First-principles data

r²SCAN on r²SCAN+rVV10 geometries predicts that a surface Al atom (bonded to 3 O, and to O of the adsorbate; 0.5 Å above the adsorbate-free surface's top heavy atom) beside reacted acetic acid (split into C2H3O2 (on Al) and H (on O)) on bare α-Al2O3(0001) (coverage 0.73 per nm²) (remark: other products may be lower) has a Bader charge of Al (ground state) of 2.49 e and a Bader charge of Al (with the core hole, counting its charge) of 2.99 e.